First-principles data

compound & case & theory & remark & generalised configuration coordinate offset ΔQ between the +3 and +2 charge states [amu^½ Å] & ΔR_max between charge states +3 and +2 [angstrom] \\
\hline
monoclinic hafnium dioxide & Au interstitial (Au_i), total magnetic moment 0 μB for q = +3 and 1 μB for q = +2 & DD-r²SCAN & one charge is never the lowest (negative U) & 2.16 & 0.13 \\